{"compound": "lone NO molecule on free-standing graphene with a one-ring nanopore of six missing atoms", "system": "dissociated, chemisorbed", "method": "RPBE-D3(0) on r2SCAN+rVV10 geometries", "remark": "one such state, which may not be the lowest; the spin state depends on the k-mesh", "largest absolute site moment pointing against the main moment, in its PAW sphere [μB]": 0.51, "m_max in the PAW sphere [μB]": 0.51}